Simulation summary

Ta₂MoAl₈Ni (#156) by r2SCAN meta-GGA => electronic DOS in a window of about ±0.4 eV centered on the Fermi energy 0.294 states/eV per atom
GaAlS₃ (#62), neutral interstitial Li (Liᵢ), 40-atom cell by HSE06 hybrid DFT => calculated largest eigenvalue gap in the neighborhood of the Fermi level 3.795 eV, calculated energy separation between the highest filled and lowest empty states 0.000 eV
CoTeBr (#59) by MVS => maximum spin magnetic moment on a single atom 0.333 Bohr magnetons
Na2CrO4 (I-42m), (100) surface, 5.5 Å film by GGA-PBEsol => surface energy 0.23 J/m^2